Calculated properties

| Crystal | System | Functional | Remark | Vacuum level (VL) shift due to the adsorbate, referenced to the adsorbate-free surface [eV] |
|---|---|---|---|---|
| hydroxylated α-cristobalite SiO2(101) (single silanols, 4.9 OH/nm²) | adsorbed product of the step O-H* + GaEt3 → O-GaEt2* + C2H6, coverage 0.61 per nm² | r²SCAN on r²SCAN+rVV10 geometries | the product may have lower forms | -0.12 |
| non-crystalline Al2O3 carrying 7.2 OH per nm² of surface | intact adsorbed HCOOH, coverage 0.90 per nm² | r²SCAN on r²SCAN+rVV10 geometries | one small patch, and a learned potential made the glass; the surface is metastable, as it has a lower form; at best metastable, as a reacted form is lower | -0.38 |
| non-crystalline HfO2 carrying 6.7 OH per nm² of surface | intact adsorbed BF3, coverage 0.84 per nm² | r²SCAN on r²SCAN+rVV10 geometries | one small patch, and a learned potential made the glass; a bond of the surface opens | 0.47 |